First-principles data

formula; space group; method; result
Cs4VS4; P42/nmc; r²SCAN+rVV10; "Bader volume averaged over Cs sites 39.9 Å³; Bader volume averaged over V sites 10.2 Å³; Bader volume averaged over S sites 37.9 Å³"
Sn2(OH)2Cl6·5H2O; C2/c; r²SCAN+rVV10; "Bader volume averaged over Sn sites 11.3 Å³; Bader volume averaged over O sites 16.5 Å³; Bader volume averaged over H sites 2.0 Å³; Bader volume averaged over Cl sites 33.3 Å³"
BaYIn2; P4/mmm; r2SCAN; "Bader volume averaged over Ba sites 30.4 Å³; Bader volume averaged over Y sites 19.1 Å³; Bader volume averaged over In sites 39.3 Å³"
Ba2BiPuO6; C2/m; r²SCAN+U; "Bader volume averaged over Ba sites 24.2 Å³; Bader volume averaged over Bi sites 16.9 Å³; Bader volume averaged over Pu sites 14.6 Å³; Bader volume averaged over O sites 14.9 Å³"
Sc3TiP4; Cmmm; r2SCAN; "Bader volume averaged over Sc sites 10.4 Å³; Bader volume averaged over Ti sites 10.1 Å³; Bader volume averaged over P sites 25.4 Å³"
Hf4IrBi2; I4/mcm; r2SCAN; "Bader volume averaged over Hf sites 17.0 Å³; Bader volume averaged over Ir sites 23.3 Å³; Bader volume averaged over Bi sites 36.0 Å³"
Fe3CoAs4; Pm; r2SCAN; "Bader volume averaged over Fe sites 10.6 Å³; Bader volume averaged over Co sites 10.7 Å³; Bader volume averaged over As sites 17.1 Å³"
FeNi4; I4/m; r2SCAN; "Bader volume averaged over Fe sites 10.1 Å³; Bader volume averaged over Ni sites 10.9 Å³"
NH4CH2NS2; Cc; r²SCAN+rVV10; "Bader volume averaged over C sites 8.6 Å³; Bader volume averaged over H sites 3.1 Å³; Bader volume averaged over N sites 16.3 Å³; Bader volume averaged over S sites 31.1 Å³"
Ba2YCu2F11; P32; r²SCAN+U; "Bader volume averaged over Ba sites 23.1 Å³; Bader volume averaged over Y sites 12.0 Å³; Bader volume averaged over Cu sites 9.6 Å³; Bader volume averaged over F sites 13.7 Å³"
BaFeZnGa2; P4/mmm; r2SCAN; "Bader volume averaged over Ba sites 26.2 Å³; Bader volume averaged over Fe sites 15.5 Å³; Bader volume averaged over Zn sites 20.8 Å³; Bader volume averaged over Ga sites 22.8 Å³"
Ba2RuNbO6; Fm-3m; r2SCAN; "Bader volume averaged over Ba sites 20.8 Å³; Bader volume averaged over Ru sites 11.4 Å³; Bader volume averaged over Nb sites 9.0 Å³; Bader volume averaged over O sites 11.8 Å³"
SrZr3N4; R-3m; r2SCAN; "Bader volume averaged over Sr sites 15.9 Å³; Bader volume averaged over Zr sites 11.4 Å³; Bader volume averaged over N sites 13.9 Å³"
CsAgSe; Cmcm; r²SCAN+rVV10; "Bader volume averaged over Cs sites 41.7 Å³; Bader volume averaged over Ag sites 27.7 Å³; Bader volume averaged over Se sites 43.5 Å³"
MgIr2B2; Fddd; r2SCAN; "Bader volume averaged over Mg sites 6.4 Å³; Bader volume averaged over Ir sites 22.6 Å³; Bader volume averaged over B sites 8.5 Å³"
LiInPaCl6; P-31c; r²SCAN+rVV10; "Bader volume averaged over Li sites 3.7 Å³; Bader volume averaged over In sites 30.9 Å³; Bader volume averaged over Pa sites 19.7 Å³; Bader volume averaged over Cl sites 34.3 Å³"
La2NiAu3Ga4; P-4m2; r2SCAN; "Bader volume averaged over La sites 22.1 Å³; Bader volume averaged over Ni sites 16.8 Å³; Bader volume averaged over Au sites 25.3 Å³; Bader volume averaged over Ga sites 15.9 Å³"
Mg4GaSn4; I4/mmm; r2SCAN; "Bader volume averaged over Mg sites 8.0 Å³; Bader volume averaged over Ga sites 28.6 Å³; Bader volume averaged over Sn sites 36.8 Å³"
TiPt5Be4; P4/mmm; r2SCAN; "Bader volume averaged over Ti sites 9.8 Å³; Bader volume averaged over Pt sites 20.7 Å³; Bader volume averaged over Be sites 1.9 Å³"
NaInAs2O7; C2/c; r2SCAN; "Bader volume averaged over Na sites 9.0 Å³; Bader volume averaged over In sites 11.4 Å³; Bader volume averaged over As sites 7.8 Å³; Bader volume averaged over O sites 15.8 Å³"
La3PTe2; Immm; r²SCAN+rVV10; "Bader volume averaged over La sites 24.0 Å³; Bader volume averaged over P sites 34.5 Å³; Bader volume averaged over Te sites 41.6 Å³"
SrCo6S8; R-3; r2SCAN; "Bader volume averaged over Sr sites 18.1 Å³; Bader volume averaged over Co sites 10.1 Å³; Bader volume averaged over S sites 20.6 Å³"
SrPdSi; P21/c; r2SCAN; "Bader volume averaged over Sr sites 19.7 Å³; Bader volume averaged over Pd sites 26.0 Å³; Bader volume averaged over Si sites 23.4 Å³"
CoNi2; Immm; r2SCAN; "Bader volume averaged over Co sites 10.4 Å³; Bader volume averaged over Ni sites 10.7 Å³"
Hg3Po2Br2; I213; r²SCAN+rVV10; "Bader volume averaged over Hg sites 26.8 Å³; Bader volume averaged over Po sites 38.0 Å³; Bader volume averaged over Br sites 34.7 Å³"
VNiRh2; P4/mmm; r2SCAN; "Bader volume averaged over V sites 9.1 Å³; Bader volume averaged over Ni sites 11.1 Å³; Bader volume averaged over Rh sites 15.3 Å³"
BaZnGa; P-6m2; r2SCAN; "Bader volume averaged over Ba sites 30.5 Å³; Bader volume averaged over Zn sites 25.5 Å³; Bader volume averaged over Ga sites 29.9 Å³"
Ba6Bi3O2; I4/mmm; r²SCAN+rVV10; "Bader volume averaged over Ba sites 29.6 Å³; Bader volume averaged over Bi sites 61.2 Å³; Bader volume averaged over O sites 18.9 Å³"
Ru2HfSi; Cmcm; r2SCAN; "Bader volume averaged over Ru sites 17.8 Å³; Bader volume averaged over Hf sites 12.5 Å³; Bader volume averaged over Si sites 11.6 Å³"
Na2SnSe3; P21/c; r²SCAN+rVV10; "Bader volume averaged over Na sites 10.4 Å³; Bader volume averaged over Sn sites 20.2 Å³; Bader volume averaged over Se sites 41.0 Å³"
K2PtCl6-type (NH4)2ReBr6; -; r²SCAN+rVV10; "Bader volume averaged over N sites 15.4 Å³; Bader volume averaged over H sites 3.1 Å³; Bader volume averaged over Re sites 14.8 Å³; Bader volume averaged over Br sites 34.2 Å³"
In5Bi3; Cmmm; r²SCAN+rVV10; "Bader volume averaged over In sites 26.7 Å³; Bader volume averaged over Bi sites 31.0 Å³"